Relaxed structures from a DFT study of a 6-layer stack of MoS2 in AbA BcB CaC AbA CaC BcB stacking; sites lettered from the bottom, anions in capitals

They can include metastable forms, forms that only their symmetry keeps from distorting, and reference structures, such as a clean host or a free molecule. Many lattices were held, and may come from another functional.

A free-standing sheet (6 Mo and 12 S atoms), relaxed in r2SCAN+rVV10:
18
Lattice="2.7463 -1.5856 0 2.7463 1.5856 0 0 0 49" pbc="T T F"
S 0 0 7.405
Mo 1.831 0 8.963
S 0 0 10.522
S 1.831 0 13.625
Mo 3.662 0 15.183
S 1.831 0 16.742
S 3.662 0 19.836
Mo 0 0 21.394
S 3.662 0 22.953
S 0 0 26.046
Mo 1.831 0 27.604
S 0 0 29.163
S 3.662 0 32.258
Mo 0 0 33.817
S 3.662 0 35.375
S 1.831 0 38.479
Mo 3.662 0 40.038
S 1.831 0 41.596

A free-standing sheet (6 Mo and 12 S atoms), relaxed in rev-vdW-DF2:
18
Lattice="2.7394 -1.5816 0 2.7394 1.5816 0 0 0 49" pbc="T T F"
S 0 0 7.532
Mo 1.826 0 9.102
S 0 0 10.675
S 1.826 0 13.69
Mo 3.653 0 15.261
S 1.826 0 16.834
S 3.653 0 19.849
Mo 0 0 21.42
S 3.653 0 22.993
S 0 0 26.007
Mo 1.826 0 27.579
S 0 0 29.151
S 3.653 0 32.166
Mo 0 0 33.739
S 3.653 0 35.31
S 1.826 0 38.326
Mo 3.653 0 39.898
S 1.826 0 41.469

A free-standing sheet (6 Mo and 12 S atoms), relaxed in optB86b-vdW:
18
Lattice="2.7376 -1.5805 0 2.7376 1.5805 0 0 0 49" pbc="T T F"
S 0 0 7.476
Mo 1.825 0 9.047
S 0 0 10.62
S 1.825 0 13.657
Mo 3.65 0 15.229
S 1.825 0 16.802
S 3.65 0 19.837
Mo 0 0 21.409
S 3.65 0 22.982
S 0 0 26.018
Mo 1.825 0 27.59
S 0 0 29.162
S 3.65 0 32.198
Mo 0 0 33.771
S 3.65 0 35.343
S 1.825 0 38.38
Mo 3.65 0 39.953
S 1.825 0 41.524

A free-standing sheet (6 Mo and 12 S atoms), relaxed in LDA:
18
Lattice="2.7023 -1.5602 0 2.7023 1.5602 0 0 0 49" pbc="T T F"
S 0 0 7.918
Mo 1.802 0 9.474
S 0 0 11.033
S 1.802 0 13.921
Mo 3.603 0 15.478
S 1.802 0 17.037
S 3.603 0 19.934
Mo 0 0 21.491
S 3.603 0 23.051
S 0 0 25.949
Mo 1.802 0 27.508
S 0 0 29.066
S 3.603 0 31.963
Mo 0 0 33.522
S 3.603 0 35.08
S 1.802 0 37.967
Mo 3.603 0 39.526
S 1.802 0 41.083
